DFT results

Calculations on F-doped amorphous In-Zn-O (one F_O, In:Zn = 1:5) (mean over 5 sites with 4 Zn around the replaced O) with HSE (remark: a learned potential made the glass; not checked against measurements; some of its traps are shallow in r2SCAN, and may ionise in a larger cell) yield a (−/+) defect level below the bottom of the conduction band of -1.13 eV. Calculations on W on Nb's site in B-Nb2O5 in C2/c with HSE (remark: spin-orbit coupling matters here, and is left out; less sure for a partly filled d or f shell; a lower state may be missing; a charge may not be stable; the host's gap is unsure) yield a (−/0) defect level below the bottom of the conduction band of 0.02 eV. With r²SCAN, we obtain for hydrogen interstitial defect in a-In-Sn-O, In/Sn = 5/1 (mean over samples) (remark: a learned potential made the glass; not checked against measurements; the RPA puts such levels lower in energy; some of its traps are shallow in r2SCAN, and may ionise in a larger cell) a depth of the thermodynamic transition level ε(+1/-1) below the CBM, using the most stable site for each charge of -1.24 eV. With HSE, we obtain for an interstitial O₂ molecule in a-InGaZnO of composition In:Ga:Zn = 1:1:2 (at a site beside a void where it rests at charge 0 as a triplet O2 molecule, with O bonded to Zn at 2.38 Å, Zn at 2.41 Å, and O bonded to no metal) (remark: a learned potential made the glass; not checked against measurements, and a related check on crystals missed; one site in one model) a (2−/0) defect level below the bottom of the conduction band of 0.69 eV, a (−/0) defect level below the bottom of the conduction band of 0.62 eV and a (2−/−) defect level below the bottom of the conduction band of 0.76 eV.